YSc(BO3)2 (space group R-3), electrons by HSE06 + spin-orbit coupling → thermopower at 300 K for a doping level of 1e+18 cm⁻³ -641 μV K⁻¹, thermopower at 300 K for a doping level of 1e+19 cm⁻³ -443 μV K⁻¹, thermopower at 300 K for a doping level of 1e+20 cm⁻³ -250 μV K⁻¹, thermopower at 300 K for a doping level of 1e+21 cm⁻³ -92 μV K⁻¹